rev-vdW-DF2 predicts that titanium telluride (TiTe2) [R3m] has a Fermi-surface average of vF of 2.473 10⁵ m/s.